{"compound": "interface between Ru2Si and Si (110), with In segregation", "method": "DFT (r2SCAN)", "interface energy [J/m²]": -0.14}